Calculated properties

According to r²SCAN+rVV10, Au5InSr [No. 119] has a bulk modulus of 107 GPa.

At the r²SCAN+rVV10 level, Ba8Bi5Te [No. 82] shows a density of 6.39 g/cm³, an energy above competing phases of 11 meV/atom, a cohesive energy of 3.69 eV/atom and a states at Fermi level of 0.67 per eV per atom.

At the DFT-HSE06 level, O3RhY [No. 62] shows a computed least direct gap of 2.63 eV.

At the RPBE level, the (10-10) surface plane of Pb3SnZr5 [No. 193] shows an adsorption energy of CO by RPBE of -2.174 eV.